Calculations on B_Ni in a-Ni55W45 (sample mean, one value per site) with PBEsol on r2SCAN geometries (remark: the same calculation in r2SCAN missed its lab check; a learned potential made the glass; some hops differ from the host atom's; only 2 sites gave a value; sites were chosen for an easy hop of the host's atom) yield an excess activation energy of vacancy-mediated hopping over Ni's own (hop barrier difference less vacancy binding) of -0.51 eV.